clean (110) facet of W, reaction MoOF4 → MoF4* + O*, 1.13 nm² of surface per supercell by r2SCAN+rVV10 → Mo–O separation at the saddle point for the bond that breaks 2.35 Å, lower bound on the magnitude of the imaginary vibrational frequency at the transition state 101 1/cm, ΔZPE‡ relative to the separated reactants -0.02 eV
non-crystalline InGaZnO₄ with 6.9 surface OH groups per square nanometer, reaction Mo(CO)6 → Mo(CO)5* + CO, 1.16 nm² of surface per supercell by r2SCAN+rVV10 (remark: one patch of a glass that a learned potential made; the slab has a lower form) → d_TS(Mo–O) of the bond formed in the reaction 2.63 Å, Mo–C separation at the saddle point for the bond that breaks 2.64 Å, lower bound on the magnitude of the imaginary vibrational frequency at the transition state 130 1/cm, ΔZPE‡ relative to the separated reactants -0.02 eV
non-crystalline TiO₂ with 4.1 surface OH groups per square nanometer, reaction MoCp2H2 → MoH(C5H5)2* + H* (MoCp2H2 = bis(cyclopentadienyl)dihydridomolybdenum), 1.46 nm² of surface per supercell by r2SCAN+rVV10 (remark: one patch of a glass that a learned potential made) → d_TS(Mo–O) of the bond formed in the reaction 2.50 Å, d_TS(H–Ti) of the bond formed in the reaction 1.73 Å, Mo–H separation at the saddle point for the bond that breaks 2.50 Å, lower bound on the magnitude of the imaginary vibrational frequency at the transition state 202 1/cm
β-Si₃N₄(0001) with 6.0 × 10¹⁴ cm⁻² OH and 6.0 × 10¹⁴ cm⁻² NH, reaction Mo(CO)6 → Mo(CO)5* + CO, 1.50 nm² of surface per supercell by r2SCAN+rVV10 (remark: the slab has a lower form) → d_TS(Mo–O) of the bond formed in the reaction 2.81 Å, Mo–C separation at the saddle point for the bond that breaks 2.80 Å, lower bound on the magnitude of the imaginary vibrational frequency at the transition state 117 1/cm, ΔZPE‡ relative to the separated reactants -0.02 eV